DFT results

tetragonal Bi₂Nd₃O₂ in I4/mmm, No. 139
functional: r²SCAN+rVV10
plasma frequency spread Δω_p (max − min): 4.20 eV

rhombohedral Ir₄Li₅F in R-3m, No. 166
functional: r²SCAN+rVV10
plasma frequency spread Δω_p (max − min): 8.28 eV